alpha-quartz SiO2 | AM05 | calculated band gap 5.8 eV [experiment: band gap = 9.0 eV (quartz, approximate)]
WSiC2 [Cm, no. 8], uniaxial [100] strain of +1% | r2SCAN meta-GGA | longest C–X distance (X = first-shell neighbor) 2.179 angstrom | mean transverse normal strain -0.276 %
Cs2AgGaF6 [Fm-3m] | DFT (PBE) | volume 18 Å3/atom
K4CrPtF12 [R-3m, no. 166], +1.5% (0001) biaxial strain, out-of-plane dimension fixed | HSEsol | calculated band gap 0.0 eV
InAlN2 [Pmn21, no. 31], biaxial ε∥ = +1.5%, (001) plane | DFT (PBE) | cell length a 3.373 angstrom | b 5.988 angstrom | cell parameter along the c axis 5.280 angstrom | volumetric mass density 5.289 g/cc | ⟨dNN⟩ 1.975 angstrom | shortest In–neighbor distance in the first coordination shell 2.159 angstrom
MgZnO2 [P3m1, no. 156], ordered, space group P3m1, 12% unlike pairs | DFT (PBE) (remark: doubtful: it includes the strain energy of another functional's geometry) | formation energy -1.9 eV atom⁻¹
PdNiGe2 [P21/m, no. 11], biaxial ε∥ = -1%, (001) plane | DFT (PBE) | longest Ni–X distance (X = first-shell neighbor) 2.960 angstrom | relative change in the (001) interplanar spacing 1.257 %
HfPtS4 [P2/m, no. 10], biaxial ε∥ = +1%, (100) plane | PBE+D3(BJ) | lowest optical phonon frequency at Γ (imaginary shown as negative) -77.41 1/cm